Calculated properties

Within r²SCAN+U, NiV2Te2O10 in No. 2 is found to have an elastic shear modulus of 56 GPa and a modulus of elasticity in tension of 133 GPa.